DFT results

Formula & Symmetry & System & Functional & Remark & Fermi contact hyperfine coupling of ¹²⁵Te [MHz] & Anisotropic ¹²⁵Te hyperfine constant b (A∥ = a + 2b) [MHz] \\
\hline
diamond cubic Si & Fd-3m & B on Si's site next to Te on Si's site, charge 0, spin 1/2, about Cs symmetry, nucleus: Te with 1 B at 2.40 Å and 3 Si at 2.64 to 2.66 Å, part of the defect, 2.66 Å from the atom with the most spin & HSE06 & the cell is far too small for this state; sensitive to the k-mesh; the isotropic part lacks core polarization; in a test radical the isotropic part was over 25% off the all-electron value & -3005 & -9.15 \\